{"compound": "insertion channel of the gas-phase GeH2 + SiH2I2 reaction leading to GeH2ISiH2I", "method": "CCSD(T)//ωB97X-D3(BJ)", "reaction enthalpy at 298 K [kJ/mol]": -186.0}
{"compound": "surface step MoO2I2* + B* → MoO2I* + BI* on an Mo(321) slab carrying 16.2 preadsorbed B atoms per nm²", "system": "periodic surface cell of 1.11 square nanometres", "method": "rev-vdW-DF2", "remark": "the search may have missed a lower arrangement of the layer", "Mo-I distance in the transition state (breaking bond) [Å]": 4.20, "I-B distance in the transition state (forming bond) [Å]": 2.58, "magnitude of the transition state's imaginary frequency (rigid slab) [cm-1]": 52, "net Bader charge on the adsorbate in the transition state [e]": -1.40, "zero-point correction to the forward barrier [eV]": -0.04}
{"compound": "single Co adatom on 1 ML pseudomorphic Pt/Ir(111)", "method": "r²SCAN+rVV10", "remark": "this method missed its lab check on metal adatoms; the added element's arrangement is assumed", "adsorption energy from the free atom (negative if bound) [eV]": -3.687}
{"compound": "bare (0001) face of beta-Si3N4", "system": "surface N atom (bonded to 2 Si, and to Ta of the adsorbate; 0.1 Å below the adsorbate-free surface's top heavy atom) beside reacted Ta(NMe2)5 (split into C8H23N4Ta (on N and Si), H (on N) and C2H6N (on Si)), surface concentration Γ = 0.67 nm⁻²", "method": "r²SCAN ΔSCF on r²SCAN+rVV10 geometries", "remark": "its lab check passed, but had no case like this; the surface is metastable, as it has a lower form; other products may be lower", "core-level N 1s binding energy (from the vacuum level of the adsorbate-free surface, calibrated to one measured line) [eV]": 402.07, "core-level N 1s binding-energy shift (relative to the substrate's own line) [eV]": -0.57, "initial-state part of the N 1s shift (relative to the substrate's own line) [eV]": -0.06, "final-state (screening) part of the N 1s shift (relative to the substrate's own line) [eV]": -0.51}
{"compound": "single Sn adatom at a type-A step edge (square microfacet) of Cu(111)", "method": "transition-state theory on RPBE with r²SCAN+rVV10's prefactor", "remark": "the same calculation in r2SCAN+rVV10 missed its lab check on barriers; only a scale, as the barrier is under 3 kT", "rate per path of hopping on the terrace (25 °C) [s⁻¹]": 3.2e+11, "rate per path of hopping on the terrace (100 °C) [s⁻¹]": 4.2e+11, "rate per path of hopping on the terrace (250 °C) [s⁻¹]": 5.6e+11, "rate per path of hopping on the terrace (400 °C) [s⁻¹]": 6.7e+11}
{"compound": "m-zirconium(IV) oxide", "system": "potassium-for-zirconium substitution", "method": "G₀W₀@r²SCAN + r²SCAN relaxation energies", "remark": "a charge may not be stable; the host's gap may be too narrow; the carriers probably lie mostly on the host's atoms; not converged with the cell's size; not checked against measurements", "transition level above valence band (+1/0) [eV]": 1.61}
{"compound": "gaseous WH3", "system": "name: tungsten trihydride", "method": "binary-encounter-Bethe (BEB) theory on G0W0 levels//ωB97X-D3(BJ)", "remark": "not checked against measurements", "total electron-impact ionization cross section at 70 eV [Å²]": 7.93, "total electron-impact ionization cross section at 100 eV [Å²]": 7.42, "total electron-impact ionization cross section at 200 eV [Å²]": 5.64, "total electron-impact ionization cross section at 500 eV [Å²]": 3.22, "total electron-impact ionization cross section at 1000 eV [Å²]": 1.93}
{"compound": "polar orthorhombic hafnium(IV) oxide", "space_group": "Pca21", "system": "complex formed by a silicon-for-hafnium substitution and a carbon-for-oxygen substitution, charge -1, spin 1/2, on the O site with 4 Hf at a mean 2.18 Å, about C1 symmetry, nucleus: Hf with 6 O at 2.04 to 2.35 Å and 1 C at 2.33 Å, 2.33 Å from the atom with the most spin", "method": "PBEsol on HSE06 geometries", "remark": "this charge is never the stable one; the electron may be partly the host's own", "net spin on the atom (in its Voronoi cell) [electrons]": 0.039}